Computed values

When an O atom (bonded to 1 In and 2 Ga at 1.79 to 2.08 Å) in low-density amorphous InGaZnO4 (4.75 g/cm³) (defect-free, quenched sample 7) is calculated with r2SCAN with semicore states (remark: such values missed their lab check; a learned potential made the glass), the nuclear quadrupole coupling constant C_Q of ¹⁷O is 4.52 MHz.